formula; system; method; remark; result
amorphous SiO2 with 4.1 OH per nm²; "C atom (in C6H16HfN2; bonded to 3 H and C; one of 2 alike) of the adsorbed product of the step O-H* + O-Hf(NEtMe)3* → (O)2Hf(NEtMe)2* + HNEtMe (earlier: Hf(NEtMe)4 binds at O-H and loses NEtMe as HNEtMe), coverage 0.69 per nm²"; r2SCAN ΔSCF on r2SCAN+rVV10 geometries; "its lab check passed, but had no case like this; one small patch, and a learned potential made the glass; the surface is metastable, as it has a lower form; the product may have lower forms"; C 1s BE (vs. E_vac of the adsorbate-free surface, one-point calibration to experiment) 289.82 eV
Si(100)-(2×1), with one H on each dimer atom; "C atom (in C8H11O2Si; bonded to 2 C and Si) of the adsorbed product of the step Si-H* + SiPh(OMe)3 → Si-SiPh(OMe)2* + MeOH, coverage 0.85 per nm²"; HSE06 ΔSCF on r2SCAN+rVV10 geometries; "its lab check passed, but had no case like this; the product may have lower forms"; C 1s BE (vs. E_vac of the adsorbate-free surface, one-point calibration to experiment) 288.83 eV
hydroxylated monoclinic HfO2(-111) surface (2.3 terminal OH/nm², 2.3 bridging OH/nm²); C atom (bonded to 3 H and C) of intact adsorbed SiMe3(OEt), surface concentration Γ = 0.76 nm⁻²; PBEsol ΔSCF on r2SCAN+rVV10 geometries; its lab check passed, but had no case like this; C 1s BE (vs. E_vac of the adsorbate-free surface, one-point calibration to experiment) 290.22 eV
adsorbate-free Mo (110) facet; C atom (bonded to 3 H and Hf, and to 3 Mo of the surface) of intact adsorbed HfCp2Me2, surface concentration Γ = 0.89 nm⁻²; r2SCAN ΔSCF on r2SCAN+rVV10 geometries; "its lab check passed, but had no case like this; partly dissociated, with a bond stretched by over 18%; at best metastable, as a reacted form is lower"; carbon 1s electron binding energy below the Fermi level after calibration against a single experimental peak 284.93 eV
adsorbate-free Ru (0001) facet; "C atom (in CH3; bonded to 3 H, and to 3 Ru of the surface) of reacted SiMe3(NHSiMe3) (split into C5H16NSi2 (on Ru) and CH3 (on Ru)), surface concentration Γ = 0.99 nm⁻²"; RPBE ΔSCF on r2SCAN+rVV10 geometries; "its lab check passed, but had no case like this; other products may be lower"; carbon 1s electron binding energy below the Fermi level after calibration against a single experimental peak 284.58 eV